Computed values

According to PBEsol+D3(BJ), a 2D sheet of 4H-SnS2 (P63mc, #186) (3 layers) (remark: doubtful) has an E_vac − E_VBM of 6.5 eV. Measurements on SnS2 (P-3m1) find an ionisation energy of 6.44 eV (single crystal, 300 K, slight surface contamination, possible band bending, XPS).
At the HSE06@PBE level, the (100) surface of GeSi5 (I-4m2) (7.7 Å film, hydrogen-capped) shows an E_vac − E_VBM of 5.1 eV.